Computed values

a-SiO2 slab with a trimethylsilyloxy surface density of 2.1/nm² and a surface OH density of 2.1/nm², etch step (*O)3Si(OSi(CH3)3) + HF(g) + HF(g) → (*O)3SiF + HF(g) + Si(CH3)3(OH)(g) (HF replacing OSi(CH3)3, with a second HF as the proton's relay), scission of the 1.59 Å bond at the Si with starting Si-O bonds of 1.59, 1.61, 1.65 and 1.65 Å, in-plane cell area 1.45 nm² by r²SCAN+rVV10 (remark: one patch of a glass that a learned potential made; one site of one small amorphous model; charges from the smooth valence density) → AIM atomic charge of the reacting Si at the TS geometry 3.24 e, AIM atomic charge of the reacting O at the TS geometry -1.57 e
bare Ta(110), reaction SiH3* → SiH2* + H* (further dissociation; following SiH4 → SiH3* + H*; the grafted Si is bonded to three Ta of the surface), 1.23 nm² cell by r²SCAN+rVV10 → qB(reacting Si, TS) 1.05 e, qB(reacting H, TS) -0.66 e